Computed values

A Cr atom (in C5CrO5; bonded to 5 C and O) of reacted Cr(CO)6 (split into C5CrO5 (on Al and Ni) and CO (on Ni)) on clean (110)-oriented NiAl surface (θ = 1.08 nm⁻²) was studied in PBEsol ΔSCF on r²SCAN+rVV10 geometries (remark: not checked against measurements; other products may be lower; less sure for a transition metal in a compound), where its E_B(Cr 2p3/2) + Φ(adsorbate-free surface) − E_B(Cr 2p3/2 of Cr bonded to 6 C in gas-phase Cr(CO)6) equals -2.71 eV.